Relaxed structures from a DFT study of a Si vacancy near the interface of pseudomorphic Si on Si0.75Ge0.25(001)

They can include metastable forms and reference structures, such as a clean host or a free molecule. Learned potentials proposed many of the starting structures, and made any amorphous part.

A periodic cell (Ge30Si209, charge -3, net moment 1 μB), relaxed in r2SCAN:
239
Lattice="12.287 0 0 0 12.287 0 0 0 32.6992" pbc="T T T"
Si 7.984 0.637 0.656
Si 11.662 1.908 0.662
Si 3.053 3.094 0.686
Si 6.728 4.358 0.663
Ge 10.424 5.559 0.682
Si 1.837 6.776 0.689
Si 5.512 8.026 0.685
Ge 9.199 9.247 0.688
Ge 0.627 10.433 0.668
Si 4.298 11.7 0.696
Si 2.418 4.922 2.036
Si 6.154 6.191 2.03
Ge 0.005 0.057 2.055
Si 3.682 1.255 2.052
Ge 7.367 2.492 2.051
Si 11.057 3.697 2.073
Si 9.832 7.404 2.094
Si 1.234 8.585 2.085
Si 4.895 9.854 2.063
Si 8.546 11.108 2.055
Si 1.874 0.635 3.434
Si 5.513 1.832 3.427
Si 9.241 3.076 3.442
Si 0.598 4.335 3.426
Ge 4.282 5.565 3.407
Si 7.979 6.791 3.407
Si 11.682 7.985 3.447
Si 3.064 9.238 3.438
Si 6.731 10.469 3.429
Ge 10.399 11.694 3.463
Si 6.139 0.019 4.802
Ge 1.214 2.474 4.831
Ge 4.91 3.673 4.841
Ge 8.606 4.937 4.818
Si 12.286 6.148 4.822
Si 3.64 7.4 4.808
Si 7.361 8.612 4.755
Si 11.07 9.815 4.792
Si 2.485 11.092 4.788
Si 9.806 1.271 4.855
Si 7.96 0.652 6.182
Si 11.639 1.849 6.23
Si 3.057 3.083 6.244
Si 6.767 4.297 6.225
Si 10.476 5.521 6.215
Si 1.837 6.749 6.187
Ge 5.53 7.962 6.167
Ge 9.219 9.171 6.164
Ge 0.625 10.469 6.184
Si 4.299 11.729 6.162
Si 1.22 8.579 7.54
Si 12.285 0.032 7.599
Si 3.689 1.24 7.575
Si 7.371 2.464 7.577
Si 11.06 3.687 7.596
Si 2.453 4.924 7.581
Si 6.137 6.109 7.584
Si 9.811 7.318 7.578
Ge 4.926 9.878 7.557
Ge 8.615 11.081 7.572
Si 1.853 0.629 8.941
Si 5.53 1.866 8.932
Si 9.212 3.053 8.948
Si 4.304 5.487 8.942
Si 7.98 6.704 8.929
Si 0.624 4.297 8.954
Ge 11.666 7.98 8.956
Ge 3.035 9.221 8.954
Si 6.774 10.444 8.956
Si 10.474 11.678 8.975
Ge 6.176 0.018 10.325
Si 9.826 1.216 10.314
Si 1.271 2.465 10.309
Si 4.917 3.669 10.333
Si 8.569 4.879 10.305
Si 0.031 6.119 10.334
Ge 7.381 8.57 10.329
Si 2.403 11.079 10.322
Ge 3.694 7.324 10.36
Si 11.056 9.843 10.356
Si 8.032 0.616 11.729
Ge 11.705 1.795 11.687
Si 3.083 3.061 11.709
Si 6.759 4.276 11.702
Ge 10.425 5.538 11.681
Si 1.831 6.713 11.741
Si 5.552 7.925 11.746
Si 9.227 9.228 11.721
Si 0.619 10.419 11.71
Ge 4.265 11.668 11.708
Si 3.658 1.228 13.095
Si 7.401 2.452 13.069
Ge 11.068 3.668 13.119
Si 2.475 4.882 13.095
Si 6.154 6.091 13.105
Si 9.796 7.385 13.076
Si 1.255 8.582 13.062
Ge 4.929 9.782 13.124
Si 8.615 11.053 13.09
Si 0.019 12.226 13.099
Ge 11.67 7.991 14.444
Si 10.46 11.633 14.448
Si 1.854 0.547 14.452
Ge 5.549 1.812 14.471
Si 9.193 3.063 14.474
Si 0.663 4.26 14.467
Si 4.308 5.486 14.474
Si 7.991 6.738 14.456
Si 3.053 9.161 14.486
Si 6.802 10.43 14.483
Ge 9.829 1.192 15.848
Si 8.603 4.899 15.824
Si 3.696 7.328 15.835
Si 7.394 8.577 15.824
Si 2.461 11.013 15.832
Ge 1.246 2.395 15.861
Si 4.918 3.663 15.871
Ge 0.028 6.097 15.857
Si 11.062 9.834 15.852
Si 6.17 12.231 15.872
Si 6.778 4.274 17.192
Si 10.428 5.477 17.209
Si 1.886 6.728 17.235
Si 5.548 7.962 17.173
Si 9.227 9.185 17.196
Si 0.626 10.413 17.208
Si 4.303 11.632 17.191
Si 7.997 0.545 17.258
Si 11.682 1.78 17.264
Si 3.104 3.008 17.256
Si 6.155 6.118 18.536
Si 9.84 7.341 18.54
Si 4.926 9.797 18.532
Si 3.671 1.134 18.617
Si 7.386 2.425 18.556
Si 11.061 3.642 18.565
Si 2.469 4.864 18.573
Si 1.245 8.573 18.572
Si 8.669 10.995 18.623
Si 0.023 12.217 18.621
Si 5.539 1.815 19.902
Si 9.233 3.015 19.924
Si 0.619 4.235 19.918
Si 4.318 5.508 19.897
Si 7.992 6.737 19.891
Si 11.668 7.943 19.906
Si 3.102 9.203 19.908
Si 6.765 10.416 19.892
Si 1.849 0.45 20.037
Si 10.543 11.531 20.038
Si 4.916 3.668 21.242
Si 8.615 4.889 21.244
Si 0.033 6.107 21.233
Si 3.663 7.343 21.23
Si 7.359 8.58 21.244
Si 6.165 12.271 21.243
Si 9.881 1.162 21.274
Si 1.234 2.382 21.268
Si 11.247 9.676 21.466
Si 2.396 10.836 21.47
Si 8.005 0.595 22.594
Si 3.046 3.136 22.592
Si 6.755 4.305 22.586
Si 10.464 5.507 22.584
Si 1.744 7.035 22.575
Si 5.496 8.007 22.578
Si 9.215 9.182 22.568
Si 4.306 11.686 22.572
Si 11.729 1.693 22.653
Si 0.921 9.525 23.257
Si 3.662 1.261 23.922
Si 7.374 2.457 23.927
Si 11.081 3.632 23.916
Si 2.397 5.073 23.854
Si 6.122 6.165 23.92
Si 9.822 7.367 23.939
Si 4.912 9.871 23.943
Si 8.63 11.044 23.938
Si 0.096 12.021 23.937
Si 11.734 8.22 25.041
Si 2.879 9.376 25.042
Si 0.606 4.386 25.24
Si 4.243 5.598 25.236
Si 1.808 0.665 25.276
Si 5.509 1.877 25.263
Si 9.214 3.095 25.271
Si 7.966 6.777 25.267
Si 6.765 10.47 25.27
Si 10.464 11.714 25.285
Si 12.281 6.318 26.471
Si 3.58 7.517 26.469
Si 6.133 0.032 26.617
Si 9.818 1.262 26.622
Si 1.222 2.536 26.595
Si 4.886 3.746 26.589
Si 8.588 4.946 26.61
Si 7.358 8.629 26.617
Si 11.028 9.854 26.603
Si 2.463 11.113 26.596
Si 10.462 5.622 27.888
Si 1.817 6.835 27.893
Si 5.451 8.045 27.885
Si 0.603 10.491 27.933
Si 7.97 0.656 27.968
Si 11.67 1.903 27.952
Si 3.06 3.126 27.957
Si 6.731 4.342 27.95
Si 9.199 9.252 27.969
Si 4.285 11.715 27.968
Si 12.284 0.045 29.295
Si 3.676 1.279 29.312
Si 7.345 2.501 29.313
Si 11.056 3.767 29.276
Si 2.439 4.991 29.273
Si 6.089 6.202 29.267
Si 9.81 7.406 29.301
Si 1.216 8.652 29.29
Si 4.902 9.863 29.298
Si 8.584 11.098 29.318
Si 9.205 3.128 30.637
Si 0.613 4.357 30.643
Si 7.944 6.799 30.63
Si 11.662 8.02 30.642
Si 1.834 0.654 30.661
Si 5.511 1.885 30.68
Si 4.273 5.578 30.654
Si 3.064 9.246 30.655
Si 6.738 10.477 30.661
Si 10.441 11.723 30.651
Si 6.129 0.03 32.023
Si 9.825 1.279 32.006
Si 1.219 2.505 32.005
Si 4.883 3.732 32.022
Si 8.549 4.954 31.987
Si 0.009 6.193 32.005
Si 3.671 7.41 32.03
Si 7.332 8.625 32.003
Si 11.047 9.863 31.979
Si 2.485 11.097 32.002

A periodic cell (Ge30Si209, charge -3, net moment 1 μB), relaxed in r2SCAN:
239
Lattice="12.287 0 0 0 12.287 0 0 0 32.6992" pbc="T T T"
Si 7.953 0.586 0.662
Si 11.647 1.858 0.674
Si 3.044 3.052 0.689
Si 6.708 4.304 0.654
Ge 10.4 5.518 0.678
Si 1.817 6.74 0.685
Si 5.49 7.989 0.683
Ge 9.169 9.208 0.679
Ge 0.609 10.394 0.668
Si 4.28 11.661 0.694
Si 2.409 4.89 2.032
Si 6.138 6.15 2.019
Ge 12.283 0.016 2.063
Si 3.675 1.219 2.055
Ge 7.356 2.454 2.051
Si 11.047 3.663 2.071
Si 9.813 7.37 2.086
Si 1.221 8.552 2.084
Si 4.883 9.82 2.063
Si 8.528 11.067 2.059
Si 1.866 0.61 3.437
Si 5.504 1.808 3.43
Si 9.231 3.049 3.44
Si 0.589 4.311 3.422
Ge 4.27 5.543 3.406
Si 7.963 6.762 3.4
Si 11.665 7.961 3.441
Si 3.051 9.215 3.438
Si 6.716 10.44 3.433
Ge 10.384 11.666 3.463
Si 6.136 0 4.805
Ge 1.212 2.457 4.831
Ge 4.906 3.657 4.84
Ge 8.601 4.917 4.814
Si 12.28 6.131 4.817
Si 3.635 7.383 4.807
Si 7.353 8.587 4.753
Si 11.064 9.794 4.791
Si 2.482 11.073 4.79
Si 9.803 1.251 4.854
Si 7.957 0.645 6.182
Si 11.636 1.841 6.229
Si 3.053 3.076 6.245
Si 6.763 4.29 6.224
Si 10.471 5.512 6.211
Si 1.831 6.742 6.184
Ge 5.524 7.954 6.168
Ge 9.212 9.16 6.162
Ge 0.619 10.46 6.182
Si 4.296 11.722 6.164
Si 1.223 8.577 7.539
Si 0.003 0.03 7.599
Si 3.693 1.239 7.577
Si 7.374 2.462 7.576
Si 11.062 3.684 7.594
Si 2.454 4.923 7.58
Si 6.141 6.108 7.584
Si 9.814 7.315 7.575
Ge 4.931 9.877 7.558
Ge 8.62 11.079 7.57
Si 1.857 0.637 8.942
Si 5.534 1.874 8.933
Si 9.216 3.061 8.948
Si 4.307 5.496 8.941
Si 7.984 6.713 8.928
Si 0.625 4.306 8.952
Ge 11.668 7.989 8.953
Ge 3.039 9.231 8.952
Si 6.78 10.455 8.955
Si 10.478 11.686 8.975
Ge 6.19 0.034 10.327
Si 9.837 1.229 10.315
Si 1.28 2.479 10.307
Si 4.927 3.684 10.331
Si 8.578 4.893 10.303
Si 0.04 6.135 10.33
Ge 7.398 8.59 10.326
Si 2.416 11.093 10.323
Ge 3.708 7.341 10.357
Si 11.069 9.857 10.356
Si 8.044 0.642 11.734
Ge 11.716 1.819 11.688
Si 3.091 3.087 11.705
Si 6.768 4.302 11.7
Ge 10.433 5.565 11.678
Si 1.842 6.74 11.734
Si 5.569 7.954 11.74
Si 9.242 9.255 11.725
Si 0.631 10.443 11.711
Ge 4.279 11.692 11.71
Si 3.673 1.26 13.091
Si 7.417 2.487 13.071
Ge 11.084 3.701 13.115
Si 2.494 4.918 13.086
Si 6.179 6.13 13.098
Si 9.814 7.416 13.078
Si 1.276 8.611 13.061
Ge 4.956 9.811 13.126
Si 8.639 11.086 13.098
Si 0.038 12.254 13.101
Ge 11.689 8.03 14.442
Si 1.873 0.586 14.452
Ge 5.56 1.854 14.468
Si 9.208 3.115 14.475
Si 0.68 4.307 14.455
Si 4.33 5.541 14.456
Si 8.012 6.778 14.463
Si 3.076 9.199 14.484
Si 6.83 10.463 14.491
Si 10.483 11.68 14.46
Ge 1.272 2.451 15.845
Si 4.95 3.732 15.846
Si 8.636 4.953 15.839
Si 3.727 7.375 15.835
Si 7.426 8.615 15.842
Si 2.491 11.053 15.831
Ge 9.851 1.257 15.852
Ge 0.057 6.142 15.856
Si 11.086 9.874 15.853
Si 6.19 12.274 15.865
Si 8.01 0.606 17.246
Si 3.136 3.098 17.215
Si 6.8 4.331 17.19
Si 10.468 5.542 17.228
Si 1.916 6.782 17.231
Si 5.573 8.005 17.187
Si 9.267 9.225 17.216
Si 0.652 10.465 17.202
Si 4.334 11.67 17.195
Si 11.706 1.878 17.259
Si 3.732 1.241 18.545
Si 0.036 0.013 18.567
Si 7.411 2.487 18.552
Si 11.113 3.737 18.61
Si 2.505 4.931 18.574
Si 6.191 6.165 18.551
Si 9.902 7.395 18.587
Si 1.282 8.628 18.571
Si 4.955 9.835 18.561
Si 8.67 11.055 18.599
Si 1.882 0.636 19.895
Si 5.572 1.858 19.901
Si 9.252 3.095 19.92
Si 4.349 5.547 19.906
Si 8.038 6.778 19.907
Si 3.118 9.237 19.931
Si 6.808 10.444 19.918
Si 0.676 4.386 19.979
Si 11.75 8.017 19.964
Si 10.534 11.649 19.973
Si 6.176 0.011 21.249
Si 1.259 2.477 21.248
Si 9.861 1.237 21.255
Si 4.951 3.698 21.253
Si 8.659 4.948 21.274
Si 3.739 7.373 21.269
Si 7.446 8.608 21.276
Si 2.48 11.096 21.264
Si 0.145 6.256 21.395
Si 11.229 9.838 21.39
Si 8.012 0.613 22.597
Si 11.691 1.867 22.596
Si 3.098 3.071 22.598
Si 6.794 4.322 22.605
Si 10.514 5.59 22.628
Si 5.576 8.019 22.592
Si 9.299 9.222 22.626
Si 4.338 11.658 22.585
Si 2.004 6.958 22.825
Si 0.841 10.382 22.819
Si 12.28 0.008 23.92
Si 3.672 1.205 23.931
Si 7.376 2.455 23.939
Si 11.078 3.709 23.946
Si 2.496 4.925 23.927
Si 6.172 6.166 23.948
Si 4.645 9.734 23.927
Si 9.987 7.433 24.016
Si 8.546 11.034 23.95
Si 2.16 8.911 24.61
Si 6.604 10.382 25.21
Si 1.808 0.612 25.293
Si 5.515 1.823 25.273
Si 9.219 3.072 25.283
Si 0.632 4.332 25.29
Si 4.311 5.524 25.3
Si 8.047 6.78 25.277
Si 11.947 8.087 25.293
Si 10.42 11.652 25.278
Si 3.466 7.441 26.397
Si 2.306 10.868 26.395
Si 9.801 1.21 26.624
Si 1.207 2.468 26.624
Si 4.901 3.663 26.622
Si 8.58 4.91 26.629
Si 12.255 6.166 26.639
Si 7.296 8.592 26.599
Si 11.018 9.799 26.634
Si 6.078 12.229 26.592
Si 5.364 7.975 27.827
Si 4.161 11.567 27.829
Si 7.929 0.584 27.947
Si 11.647 1.838 27.974
Si 3.05 3.058 27.972
Si 6.727 4.286 27.969
Si 10.418 5.514 27.974
Si 1.831 6.731 27.954
Si 9.146 9.211 27.952
Si 0.572 10.451 27.951
Si 3.632 1.153 29.248
Si 6.05 6.16 29.247
Si 4.852 9.799 29.245
Si 7.33 2.429 29.31
Si 11.024 3.674 29.332
Si 2.432 4.904 29.321
Si 9.775 7.365 29.302
Si 1.196 8.59 29.288
Si 8.556 11.048 29.316
Si 12.26 12.277 29.32
Si 5.471 1.798 30.636
Si 7.907 6.756 30.62
Si 11.637 7.975 30.639
Si 3.042 9.195 30.646
Si 6.689 10.427 30.629
Si 1.816 0.601 30.664
Si 9.172 3.046 30.669
Si 0.593 4.289 30.672
Si 4.267 5.518 30.669
Si 10.41 11.671 30.66
Si 9.801 1.215 32.032
Si 1.208 2.446 32.024
Si 4.871 3.657 32.005
Si 8.524 4.907 31.979
Si 12.273 6.148 32.005
Si 3.653 7.363 32.026
Si 7.298 8.586 31.988
Si 11.025 9.815 31.982
Si 2.47 11.046 32.001
Si 6.104 12.262 32.011

A periodic cell (Ge30Si209, charge -3, net moment 1 μB), relaxed in r2SCAN:
239
Lattice="12.287 0 0 0 12.287 0 0 0 32.6992" pbc="T T T"
Si 7.989 0.596 0.653
Si 11.671 1.868 0.661
Si 3.059 3.055 0.678
Si 6.732 4.321 0.651
Ge 10.432 5.526 0.682
Si 1.841 6.744 0.683
Si 5.515 7.995 0.677
Ge 9.201 9.215 0.681
Ge 0.633 10.399 0.665
Si 4.308 11.663 0.685
Si 3.692 1.222 2.045
Ge 7.375 2.461 2.042
Si 2.424 4.89 2.027
Si 6.157 6.159 2.019
Ge 0.014 0.023 2.055
Si 11.066 3.665 2.069
Si 9.835 7.375 2.089
Si 1.238 8.555 2.082
Si 4.9 9.823 2.058
Si 8.55 11.075 2.055
Si 1.882 0.613 3.431
Si 5.519 1.811 3.422
Si 9.245 3.055 3.437
Si 0.603 4.313 3.422
Ge 4.283 5.544 3.402
Si 7.979 6.768 3.401
Si 11.682 7.965 3.444
Si 3.066 9.217 3.435
Si 6.732 10.446 3.427
Ge 10.402 11.674 3.461
Si 6.143 0.002 4.8
Ge 1.22 2.456 4.829
Ge 4.914 3.656 4.837
Ge 8.608 4.919 4.813
Si 0.001 6.131 4.818
Si 3.642 7.383 4.805
Si 7.362 8.592 4.752
Si 11.073 9.798 4.791
Si 2.489 11.074 4.787
Si 9.809 1.254 4.852
Si 7.961 0.646 6.18
Si 11.64 1.843 6.229
Si 3.058 3.076 6.243
Si 6.767 4.29 6.223
Si 10.475 5.514 6.212
Si 1.836 6.743 6.185
Ge 5.529 7.955 6.166
Ge 9.218 9.164 6.162
Ge 0.625 10.463 6.183
Si 4.301 11.724 6.162
Si 1.22 8.576 7.539
Si 12.285 0.029 7.6
Si 3.69 1.237 7.577
Si 7.371 2.461 7.577
Si 11.059 3.683 7.595
Si 2.451 4.921 7.58
Si 6.137 6.106 7.583
Si 9.81 7.315 7.576
Ge 4.927 9.876 7.557
Ge 8.616 11.079 7.572
Si 1.85 0.637 8.943
Si 5.528 1.873 8.934
Si 4.301 5.494 8.942
Si 7.977 6.711 8.93
Si 9.209 3.06 8.95
Si 0.619 4.305 8.953
Ge 11.662 7.989 8.955
Ge 3.033 9.23 8.953
Si 6.773 10.453 8.957
Si 10.471 11.686 8.977
Ge 6.176 0.03 10.33
Si 9.822 1.226 10.319
Si 1.265 2.477 10.31
Si 4.913 3.68 10.334
Si 8.564 4.889 10.306
Si 0.025 6.132 10.333
Ge 7.383 8.584 10.329
Si 2.402 11.09 10.324
Ge 3.693 7.335 10.358
Si 11.054 9.855 10.36
Si 8.027 0.638 11.739
Ge 11.698 1.818 11.694
Si 3.074 3.084 11.708
Si 6.751 4.297 11.705
Ge 10.415 5.562 11.684
Si 1.825 6.736 11.737
Si 5.55 7.947 11.743
Si 9.224 9.25 11.728
Si 0.615 10.441 11.713
Ge 4.262 11.688 11.713
Si 3.648 1.255 13.095
Si 7.392 2.479 13.079
Ge 11.057 3.697 13.124
Si 2.468 4.912 13.091
Si 6.152 6.12 13.104
Si 9.788 7.41 13.085
Si 1.252 8.606 13.063
Ge 4.928 9.803 13.128
Si 8.614 11.078 13.102
Si 0.015 12.251 13.105
Ge 11.664 8.024 14.447
Si 1.847 0.583 14.459
Ge 5.529 1.847 14.474
Si 9.179 3.11 14.486
Si 0.655 4.301 14.463
Si 4.299 5.532 14.466
Si 7.98 6.772 14.469
Si 3.048 9.193 14.488
Si 6.799 10.454 14.493
Si 10.458 11.672 14.461
Si 3.689 7.367 15.841
Si 2.454 11.045 15.836
Ge 9.823 1.244 15.854
Ge 1.244 2.445 15.857
Si 4.91 3.719 15.86
Si 8.595 4.947 15.851
Ge 0.026 6.136 15.864
Si 7.385 8.606 15.85
Si 11.056 9.867 15.859
Si 6.147 12.26 15.866
Si 7.969 0.594 17.235
Si 3.099 3.087 17.243
Si 6.751 4.331 17.206
Si 10.432 5.532 17.23
Si 1.881 6.777 17.244
Si 5.527 8 17.2
Si 9.23 9.216 17.214
Si 0.618 10.452 17.214
Si 4.29 11.658 17.205
Si 11.678 1.859 17.266
Si 7.369 2.47 18.541
Si 3.682 1.215 18.571
Si 11.075 3.719 18.603
Si 2.466 4.93 18.596
Si 6.125 6.165 18.575
Si 9.864 7.387 18.588
Si 1.238 8.616 18.591
Si 4.89 9.823 18.579
Si 8.623 11.047 18.587
Si 0.005 12.282 18.587
Si 1.845 0.586 19.949
Si 5.533 1.852 19.896
Si 9.211 3.071 19.901
Si 7.994 6.767 19.896
Si 6.756 10.44 19.9
Si 0.629 4.369 19.978
Si 4.28 5.576 19.964
Si 11.704 8 19.978
Si 3.058 9.222 19.976
Si 10.481 11.633 19.965
Si 6.147 0.008 21.24
Si 9.834 1.227 21.247
Si 1.23 2.466 21.249
Si 4.913 3.694 21.249
Si 8.607 4.918 21.244
Si 7.383 8.604 21.247
Si 0.087 6.223 21.401
Si 3.602 7.383 21.378
Si 11.167 9.832 21.387
Si 2.395 11.029 21.363
Si 7.991 0.611 22.59
Si 11.667 1.864 22.592
Si 3.075 3.065 22.596
Si 6.761 4.304 22.592
Si 10.439 5.554 22.595
Si 5.538 7.995 22.586
Si 9.227 9.207 22.595
Si 4.314 11.666 22.584
Si 0.706 10.293 22.919
Si 1.811 6.958 22.959
Si 0 0.015 23.909
Si 3.687 1.218 23.931
Si 7.372 2.455 23.933
Si 11.053 3.703 23.933
Si 2.449 4.908 23.923
Si 6.122 6.139 23.935
Si 4.92 9.828 23.936
Si 8.613 11.057 23.935
Si 9.81 7.37 23.962
Si 2.876 9.136 24.884
Si 11.831 8.016 24.962
Si 1.832 0.613 25.272
Si 5.527 1.84 25.276
Si 9.216 3.066 25.279
Si 0.616 4.299 25.282
Si 4.28 5.515 25.277
Si 7.962 6.745 25.274
Si 6.764 10.442 25.268
Si 10.462 11.671 25.273
Si 12.269 6.221 26.509
Si 3.616 7.443 26.472
Si 11.104 9.742 26.491
Si 2.441 10.948 26.465
Si 9.824 1.216 26.624
Si 1.225 2.454 26.622
Si 4.915 3.683 26.623
Si 8.595 4.91 26.624
Si 7.364 8.595 26.615
Si 6.134 12.274 26.617
Si 10.468 5.544 27.92
Si 1.831 6.774 27.886
Si 5.47 7.988 27.893
Si 9.252 9.204 27.907
Si 0.615 10.416 27.882
Si 4.249 11.626 27.893
Si 7.976 0.606 27.968
Si 11.671 1.836 27.97
Si 3.068 3.07 27.966
Si 6.753 4.292 27.973
Si 3.672 1.195 29.279
Si 7.362 2.446 29.322
Si 11.057 3.698 29.299
Si 2.447 4.94 29.276
Si 6.107 6.156 29.278
Si 9.825 7.367 29.284
Si 1.227 8.598 29.271
Si 4.9 9.817 29.274
Si 8.612 11.035 29.287
Si 0.008 12.252 29.274
Si 1.836 0.598 30.647
Si 0.621 4.308 30.646
Si 7.964 6.763 30.627
Si 11.673 7.978 30.63
Si 3.069 9.203 30.641
Si 6.749 10.432 30.63
Si 10.452 11.667 30.64
Si 5.509 1.821 30.657
Si 9.211 3.069 30.658
Si 4.282 5.532 30.653
Si 9.837 1.221 32.009
Si 1.228 2.454 31.998
Si 4.889 3.679 32.007
Si 8.562 4.915 31.986
Si 0.015 6.153 31.999
Si 3.675 7.37 32.022
Si 7.335 8.589 31.992
Si 11.055 9.816 31.975
Si 2.492 11.052 31.995
Si 6.143 12.268 32.008

A periodic cell (Ge30Si209, charge -2), relaxed in r2SCAN:
239
Lattice="12.287 0 0 0 12.287 0 0 0 32.6992" pbc="T T T"
Si 8.024 0.627 0.654
Si 11.695 1.882 0.671
Si 3.093 3.076 0.693
Si 6.78 4.345 0.664
Ge 10.471 5.539 0.693
Si 1.875 6.758 0.687
Si 5.558 8.011 0.673
Ge 9.238 9.23 0.69
Ge 0.666 10.413 0.665
Si 4.351 11.681 0.679
Si 3.719 1.232 2.046
Si 2.449 4.907 2.038
Si 6.189 6.178 2.026
Ge 0.034 0.032 2.057
Ge 7.401 2.478 2.052
Si 11.09 3.676 2.08
Si 9.863 7.386 2.094
Si 1.264 8.568 2.082
Si 4.931 9.838 2.054
Si 8.578 11.095 2.052
Si 1.902 0.62 3.43
Si 5.54 1.824 3.426
Si 9.266 3.065 3.446
Si 0.626 4.322 3.43
Ge 4.309 5.559 3.405
Si 8.005 6.783 3.408
Si 11.707 7.975 3.447
Si 3.092 9.229 3.431
Si 6.756 10.461 3.425
Ge 10.423 11.682 3.464
Si 6.155 0.01 4.802
Ge 1.233 2.459 4.83
Ge 4.924 3.666 4.838
Ge 8.62 4.928 4.818
Si 0.014 6.138 4.823
Si 3.658 7.393 4.804
Si 7.376 8.605 4.754
Si 11.085 9.805 4.794
Si 2.501 11.08 4.786
Si 9.821 1.259 4.858
Si 7.968 0.65 6.183
Si 11.65 1.845 6.23
Si 3.066 3.081 6.242
Si 6.775 4.295 6.223
Si 10.484 5.518 6.213
Si 1.848 6.749 6.184
Ge 5.54 7.963 6.164
Ge 9.228 9.169 6.165
Ge 0.634 10.466 6.182
Si 4.309 11.727 6.16
Si 1.219 8.578 7.539
Si 12.284 0.027 7.598
Si 3.687 1.238 7.575
Si 7.368 2.462 7.577
Si 11.057 3.683 7.594
Si 2.45 4.922 7.578
Si 6.136 6.109 7.579
Si 9.81 7.315 7.576
Ge 4.925 9.877 7.555
Ge 8.614 11.078 7.572
Si 1.844 0.635 8.942
Si 5.522 1.869 8.932
Si 9.204 3.057 8.95
Si 4.296 5.494 8.938
Si 7.972 6.708 8.927
Si 0.613 4.304 8.953
Ge 11.658 7.987 8.954
Ge 3.03 9.228 8.95
Si 6.767 10.449 8.954
Si 10.466 11.682 8.976
Ge 6.159 0.022 10.324
Si 9.807 1.219 10.317
Si 1.247 2.472 10.308
Si 4.897 3.674 10.329
Si 8.55 4.883 10.304
Si 0.009 6.127 10.333
Ge 7.366 8.575 10.325
Si 2.387 11.084 10.32
Ge 3.677 7.33 10.353
Si 11.038 9.847 10.358
Si 8.007 0.626 11.732
Ge 11.678 1.811 11.691
Si 3.054 3.077 11.701
Si 6.732 4.287 11.698
Ge 10.397 5.554 11.682
Si 1.808 6.73 11.734
Si 5.529 7.936 11.738
Si 9.203 9.236 11.722
Si 0.596 10.433 11.709
Ge 4.244 11.68 11.705
Si 3.619 1.243 13.084
Si 7.362 2.464 13.069
Ge 11.027 3.686 13.122
Si 2.442 4.901 13.088
Si 6.121 6.105 13.101
Si 9.758 7.396 13.083
Si 1.222 8.595 13.06
Ge 4.897 9.79 13.118
Si 8.58 11.06 13.092
Si 12.272 12.239 13.098
Si 1.816 0.569 14.449
Ge 11.632 8.009 14.443
Si 10.421 11.65 14.447
Ge 5.496 1.833 14.462
Si 9.143 3.092 14.479
Si 0.624 4.289 14.458
Si 4.269 5.511 14.468
Si 7.943 6.754 14.466
Si 3.018 9.179 14.482
Si 6.76 10.439 14.485
Ge 9.774 1.215 15.834
Ge 1.209 2.428 15.844
Si 8.542 4.923 15.848
Si 3.652 7.35 15.834
Si 7.335 8.589 15.841
Si 2.415 11.029 15.826
Si 4.874 3.69 15.86
Ge 12.267 6.117 15.859
Si 11.011 9.849 15.851
Si 6.095 12.245 15.853
Si 7.911 0.583 17.214
Si 11.632 1.828 17.229
Si 3.064 3.048 17.241
Si 6.7 4.308 17.22
Si 10.378 5.508 17.218
Si 1.841 6.753 17.23
Si 5.481 7.981 17.202
Si 9.174 9.202 17.199
Si 0.576 10.434 17.198
Si 4.243 11.638 17.203
Si 3.631 1.175 18.592
Si 7.318 2.44 18.551
Si 11.011 3.669 18.563
Si 2.429 4.898 18.571
Si 6.065 6.148 18.589
Si 9.786 7.364 18.566
Si 1.185 8.592 18.569
Si 4.84 9.805 18.581
Si 8.545 11.037 18.561
Si 12.248 12.267 18.566
Si 5.485 1.816 19.916
Si 9.164 3.052 19.902
Si 0.579 4.285 19.898
Si 7.928 6.757 19.914
Si 11.631 7.97 19.924
Si 6.698 10.423 19.909
Si 10.399 11.653 19.9
Si 1.783 0.535 19.972
Si 4.213 5.551 19.978
Si 2.998 9.191 19.968
Si 1.198 2.44 21.247
Si 8.566 4.903 21.246
Si 9.79 1.213 21.251
Si 4.881 3.674 21.256
Si 12.268 6.114 21.262
Si 7.292 8.591 21.275
Si 11.005 9.829 21.266
Si 6.082 12.254 21.276
Si 3.513 7.367 21.392
Si 2.316 10.953 21.394
Si 7.95 0.588 22.604
Si 11.643 1.847 22.595
Si 3.05 3.051 22.596
Si 6.733 4.298 22.596
Si 10.406 5.547 22.579
Si 5.443 7.979 22.627
Si 9.167 9.182 22.589
Si 4.23 11.616 22.631
Si 1.614 6.824 22.82
Si 0.453 10.249 22.823
Si 3.664 1.21 23.947
Si 7.37 2.456 23.939
Si 11.071 3.713 23.929
Si 2.462 4.91 23.92
Si 6.198 6.166 23.947
Si 10.101 7.468 23.925
Si 8.57 11.033 23.95
Si 12.245 12.281 23.927
Si 4.753 9.769 24.015
Si 0.302 8.294 24.61
Si 8.142 6.817 25.208
Si 1.822 0.589 25.289
Si 5.525 1.841 25.282
Si 9.23 3.09 25.273
Si 0.647 4.308 25.293
Si 4.324 5.551 25.274
Si 2.792 9.119 25.294
Si 6.695 10.418 25.278
Si 10.431 11.679 25.303
Si 0.151 6.338 26.398
Si 11.28 9.766 26.403
Si 6.16 0.001 26.628
Si 9.844 1.252 26.628
Si 1.25 2.454 26.625
Si 4.944 3.705 26.617
Si 8.663 4.969 26.592
Si 3.726 7.404 26.628
Si 7.452 8.606 26.597
Si 2.487 11.042 26.637
Si 10.578 5.633 27.827
Si 9.381 9.224 27.832
Si 6.81 4.327 27.947
Si 5.599 7.991 27.944
Si 8.011 0.626 27.968
Si 11.699 1.863 27.977
Si 3.102 3.083 27.971
Si 1.89 6.756 27.951
Si 0.63 10.477 27.957
Si 4.323 11.686 27.975
Si 9.891 7.396 29.249
Si 0.033 0.018 29.324
Si 3.721 1.246 29.327
Si 7.404 2.48 29.31
Si 11.114 3.767 29.254
Si 2.493 4.931 29.319
Si 6.181 6.154 29.311
Si 1.27 8.619 29.289
Si 4.967 9.83 29.297
Si 8.688 11.041 29.25
Si 9.266 3.115 30.627
Si 8.04 6.778 30.625
Si 11.712 7.998 30.635
Si 3.118 9.218 30.65
Si 6.824 10.448 30.624
Si 1.876 0.632 30.675
Si 5.564 1.866 30.678
Si 0.653 4.32 30.663
Si 4.336 5.542 30.672
Si 10.478 11.695 30.658
Si 6.194 0.001 32.001
Si 9.866 1.261 32.002
Si 1.256 2.476 32.025
Si 4.936 3.703 32.037
Si 8.614 4.934 31.99
Si 0.049 6.171 32.007
Si 3.716 7.384 32.029
Si 7.388 8.603 31.989
Si 11.087 9.835 31.98
Si 2.532 11.069 32.001
